a learned potential, harmonic, on a structure that the potential relaxed and DFT didn't predicts that caesium perchlorate (CsClO4) in Cmcm has a wavenumber of the lowest-lying q = 0 optical phonon computed with an ML potential (negative for an unstable mode) of 8 cm^-1.
PET-MAD, harmonic, on a structure that the potential relaxed and DFT didn't gives Zr3ScN5 in Cmcm a wavenumber of the lowest-lying q = 0 optical phonon computed with an ML potential (negative for an unstable mode) of 57 cm^-1, a highest Γ-point phonon frequency without LO-TO splitting (machine-learning potential) of 666 cm^-1, a MLIP-predicted frequency of the softest cell-doubling mode (negative for an unstable mode) of 37 cm^-1, an imaginary soft-mode frequency from an ML potential (most negative value, 0 if none) of 0 cm^-1, a highest phonon frequency from a machine-learned interatomic potential of 696 cm^-1 and a mean phonon frequency ⟨ω⟩ (MLIP) of 365 cm^-1.
PET-OMat, harmonic, on a structure that the potential relaxed and DFT didn't predicts that In3Ni2Sc4Si in Amm2 has a wavenumber of the lowest-lying q = 0 optical phonon computed with an ML potential (negative for an unstable mode) of 69 cm^-1, a highest Γ-point phonon frequency without LO-TO splitting (machine-learning potential) of 399 cm^-1, a MLIP-predicted frequency of the softest cell-doubling mode (negative for an unstable mode) of 24 cm^-1, an imaginary soft-mode frequency from an ML potential (most negative value, 0 if none) of 0 cm^-1, a highest phonon frequency from a machine-learned interatomic potential of 399 cm^-1 and a mean phonon frequency ⟨ω⟩ (MLIP) of 161 cm^-1.
PET-MAD, harmonic, on a structure that the potential relaxed and DFT didn't predicts that Hg2ZnO3 in Pc has a wavenumber of the lowest-lying q = 0 optical phonon computed with an ML potential (negative for an unstable mode) of 9 cm^-1, a highest Γ-point phonon frequency without LO-TO splitting (machine-learning potential) of 632 cm^-1, a MLIP-predicted frequency of the softest cell-doubling mode (negative for an unstable mode) of 4 cm^-1, an imaginary soft-mode frequency from an ML potential (most negative value, 0 if none) of 0 cm^-1, a highest phonon frequency from a machine-learned interatomic potential of 632 cm^-1 and a mean phonon frequency ⟨ω⟩ (MLIP) of 259 cm^-1.
PET-OMat, harmonic, on a structure that the potential relaxed and DFT didn't predicts that SnGa2Fe in P-4 has a wavenumber of the lowest-lying q = 0 optical phonon computed with an ML potential (negative for an unstable mode) of -28 cm^-1, a highest Γ-point phonon frequency without LO-TO splitting (machine-learning potential) of 271 cm^-1, a MLIP-predicted frequency of the softest cell-doubling mode (negative for an unstable mode) of -58 cm^-1, an imaginary soft-mode frequency from an ML potential (most negative value, 0 if none) of -58 cm^-1 and a highest phonon frequency from a machine-learned interatomic potential of 271 cm^-1.
PET-MAD, harmonic, on a structure that the potential relaxed and DFT didn't gives Sn3O2 in C222_1 a wavenumber of the lowest-lying q = 0 optical phonon computed with an ML potential (negative for an unstable mode) of -52 cm^-1, a highest Γ-point phonon frequency without LO-TO splitting (machine-learning potential) of 760 cm^-1, a MLIP-predicted frequency of the softest cell-doubling mode (negative for an unstable mode) of -52 cm^-1, an imaginary soft-mode frequency from an ML potential (most negative value, 0 if none) of -52 cm^-1 and a highest phonon frequency from a machine-learned interatomic potential of 772 cm^-1.
PET-MAD, harmonic, on a structure that the potential relaxed and DFT didn't gives Ni2Sb2Te5 in Cm a wavenumber of the lowest-lying q = 0 optical phonon computed with an ML potential (negative for an unstable mode) of 45 cm^-1, a highest Γ-point phonon frequency without LO-TO splitting (machine-learning potential) of 219 cm^-1, a MLIP-predicted frequency of the softest cell-doubling mode (negative for an unstable mode) of 22 cm^-1, an imaginary soft-mode frequency from an ML potential (most negative value, 0 if none) of 0 cm^-1, a highest phonon frequency from a machine-learned interatomic potential of 219 cm^-1 and a mean phonon frequency ⟨ω⟩ (MLIP) of 113 cm^-1.
PET-MAD, harmonic, on a structure that the potential relaxed and DFT didn't predicts that AgAuRu2Se5 in Pc has a wavenumber of the lowest-lying q = 0 optical phonon computed with an ML potential (negative for an unstable mode) of 7 cm^-1, a highest Γ-point phonon frequency without LO-TO splitting (machine-learning potential) of 277 cm^-1, a MLIP-predicted frequency of the softest cell-doubling mode (negative for an unstable mode) of -23 cm^-1, an imaginary soft-mode frequency from an ML potential (most negative value, 0 if none) of -23 cm^-1 and a highest phonon frequency from a machine-learned interatomic potential of 277 cm^-1.
a learned potential, harmonic, on a structure that the potential relaxed and DFT didn't predicts that potassium hexafluoroniobate(V) (KNbF6) in Fm-3m has a wavenumber of the lowest-lying q = 0 optical phonon computed with an ML potential (negative for an unstable mode) of -7 cm^-1, a highest Γ-point phonon frequency without LO-TO splitting (machine-learning potential) of 703 cm^-1, a MLIP-predicted frequency of the softest cell-doubling mode (negative for an unstable mode) of 6 cm^-1 and a highest phonon frequency from a machine-learned interatomic potential of 705 cm^-1.
PET-MAD, harmonic, on a structure that the potential relaxed and DFT didn't predicts that Mg2Ag2SiO5 in Ama2 has a wavenumber of the lowest-lying q = 0 optical phonon computed with an ML potential (negative for an unstable mode) of 8 cm^-1, a highest Γ-point phonon frequency without LO-TO splitting (machine-learning potential) of 961 cm^-1, a MLIP-predicted frequency of the softest cell-doubling mode (negative for an unstable mode) of 3 cm^-1, an imaginary soft-mode frequency from an ML potential (most negative value, 0 if none) of 0 cm^-1, a highest phonon frequency from a machine-learned interatomic potential of 1013 cm^-1 and a mean phonon frequency ⟨ω⟩ (MLIP) of 379 cm^-1.
a learned potential, harmonic, on a structure that the potential relaxed and DFT didn't gives BiSn2Nb in C2 a wavenumber of the lowest-lying q = 0 optical phonon computed with an ML potential (negative for an unstable mode) of 7 cm^-1, a highest Γ-point phonon frequency without LO-TO splitting (machine-learning potential) of 260 cm^-1, a MLIP-predicted frequency of the softest cell-doubling mode (negative for an unstable mode) of 3 cm^-1, an imaginary soft-mode frequency from an ML potential (most negative value, 0 if none) of 0 cm^-1, a highest phonon frequency from a machine-learned interatomic potential of 260 cm^-1 and a mean phonon frequency ⟨ω⟩ (MLIP) of 118 cm^-1.
PET-MAD, harmonic, on a structure that the potential relaxed and DFT didn't predicts that HfLaO in Pmma has a wavenumber of the lowest-lying q = 0 optical phonon computed with an ML potential (negative for an unstable mode) of 13 cm^-1, a highest Γ-point phonon frequency without LO-TO splitting (machine-learning potential) of 355 cm^-1, a MLIP-predicted frequency of the softest cell-doubling mode (negative for an unstable mode) of 6 cm^-1, an imaginary soft-mode frequency from an ML potential (most negative value, 0 if none) of 0 cm^-1, a highest phonon frequency from a machine-learned interatomic potential of 355 cm^-1 and a mean phonon frequency ⟨ω⟩ (MLIP) of 168 cm^-1.